Si(OEt)4 adsorbed on fluorinated anatase TiO2(101), with 5.2 terminal F and 5.2 bridging F per nm², coverage 0.86 per nm², intact by rev-vdW-DF2//r2SCAN+rVV10 (remark: not checked against measurements; the gap nearly closes, so it's sensitive to the cell and method) → adsorption energy (negative if bound) -0.50 eV
adsorbed CH<sub>4</sub> on bare amorphous Al<sub>2</sub>O<sub>3</sub>, coverage 0.90 per nm², intact by rev-vdW-DF2//r2SCAN+rVV10 (remark: not checked against measurements; one small patch, and a learned potential made the glass) → adsorption energy (negative if bound) -0.22 eV
TiBr4 adsorbed on Al-terminated γ-TiAl(110) precovered with 8.8 CH3 per nm², 1.37 nm² cell by r2SCAN+rVV10//rev-vdW-DF2 (remark: the same calculation in rev-vdW-DF2 missed its lab check on clean surfaces; the surface itself rearranges; the energy of spin polarization is rev-vdW-DF2's; the layer rearranges into a lower form than its reference; the search may have missed a lower arrangement of the layer; may include a further rebuilding of the surface; the layer is metastable; the slab's lower magnetic state isn't used) → adsorption energy (negative if bound) -0.67 eV
atomic N on the clean, W-terminated (0001) surface of WC, coverage 1.14 per nm² by RPBE (remark: the same calculation in r2SCAN+rVV10 missed its lab check) → adsorption energy (negative if bound) -6.69 eV, adsorption energy (against half a free N2 molecule) -1.63 eV